Simulation summary

At the transition-state theory on HSE06-D3(BJ)//r²SCAN+rVV10 with a ωB97M-V cluster correction level, the reaction O-H* + WF6 → O-WF5* + HF (first ligand exchange) on α-quartz SiO2(0001) with 9.7 geminal silanols per nm² (1.44 nm² supercell) (remark: r2SCAN+rVV10 missed its lab check on barriers; a lower path may exist) shows a log10 of the rate of crossing the barrier in s⁻¹ (from the gas at 1 Torr, per free site, 100 °C) of -7.1, a log10 of the rate of crossing the barrier in s⁻¹ (from the gas at 1 Torr, per free site, 200 °C) of -5.5, a log10 of the rate of crossing the barrier in s⁻¹ (from the gas at 1 Torr, per free site, 300 °C) of -4.5, a log10 of the rate of crossing the barrier in s⁻¹ (from the gas at 1 Torr, per free site, 400 °C) of -3.7, a log10 of the rate constant of crossing the barrier in s⁻¹ (from the adsorbed state, 100 °C) of -0.1 and a log10 of the rate constant of crossing the barrier in s⁻¹ (from the adsorbed state, 200 °C) of 2.2.